Computed values

At the r2SCAN+rVV10 level, a ferroelectric o-phase (Pca21) ZrO2 (001) layer between two grounded N-terminated TaN (111) contacts (8 cation planes thick, rock-salt TaN strained to fit the film, abrupt single-domain model, polarization counted from cubic fluorite, polarity named as it started, planes counted from the interface that the polarization points away from) (remark: not checked against measurements; the film didn't stay uniform, so its phase and any polarization are only the starting ones; an electrode reconstructed) shows a mean cation Bader charge in cation plane 7 of 2.68 e and a mean cation Bader charge in cation plane 8 of 2.59 e.
At the r2SCAN+rVV10 level, a shorted capacitor of wurtzite AlN (0001) between Co-ended CoSi2(001) electrodes (8 cation planes thick, fluorite-type CoSi2 strained to fit the film, abrupt single-domain model, planes counted from the interface that the polarization points away from) (remark: not checked against measurements; an electrode reconstructed) shows a mean cation Bader charge in cation plane 7 of 2.40 e and a mean cation Bader charge in cation plane 8 of 2.28 e.